First-principles data

Within r²SCAN+rVV10, acetic acid adsorbed on aminated monoclinic HfO2(001), with 3.8 bridging NH2 and 3.8 bridging OH per nm² (molecular adsorption, coverage 0.95 nm⁻²) (remark: the surface is metastable, as it has a lower form; at best metastable, as a reacted form is lower in r2SCAN+rVV10; a bond of the surface opens) is found to have a shortest bond from adsorbate O to surface Hf of 2.13 Å, a shortest bond from adsorbate C to surface N of 1.49 Å, a shortest hydrogen bond (O-H···O, from the adsorbate's H to the acceptor) of 2.07 Å, a largest change in C-O bond length on adsorption of 0.181 Å, a largest change in C-C bond length on adsorption of 0.022 Å and a largest change in O-H bond length on adsorption of 0.008 Å.